Calculated properties

- BrI (space group Cmcm, orthorhombic): vdW-DF incompressibility 7 GPa
- ordered MgPb3Te2.5S0.5Se (space group P1, triclinic): MACE-MPA-0 (machine-learned potential) incompressibility 27 GPa
- AgLi2KI4 (space group Aem2, orthorhombic): hybrid DFT (HSE06) incompressibility 14 GPa
- AlIn2As3 (space group P-3m1, trigonal): MACE-MPA-0 (machine-learned potential) incompressibility 68 GPa
- CuMoTiHf (space group P4mm, tetragonal): MACE-MPA-0 (machine-learned potential) incompressibility 127 GPa
- ordered Hf0.5Zr0.5N (space group P-6m2, hexagonal): PET-MAD-S 1.6 (machine-learned potential) incompressibility 224 GPa
- MgCoNi2N (space group P4/mmm): DFT (PBEsol) incompressibility 194 GPa
- Cr2W6V3 (space group C2/m, monoclinic): PET-OMat-S (machine-learned potential) incompressibility 254 GPa